Computed values

Crystal & Symmetry & Functional & Result \\
\hline
Sc₂MnO₄ & Fd-3m & r²SCAN+U & max. atomic-sphere spin moment m_s 4.12 μ_B \\
Pb₄O₈BP & P2₁/c & r²SCAN shifted to the HSE06 gap & long-wavelength refractive index 2.10; optical dielectric constant 4.42; refractive index at 589 nm 2.17; Δn (long-wavelength limit) 0.048; birefringence value (Δn) at λ = 589 nm 0.064; Abbe number 22 \\
Fe₉Nb₂Sc & R-3m & r2SCAN meta-GGA & bulk elastic modulus 159 GPa \\
FeGdKO₃ & Cmcm & r2SCAN meta-GGA & mean local plus induced spin moment per Gd atom 6.96 μ_B; mean local plus induced spin moment per Fe atom 3.96 μ_B \\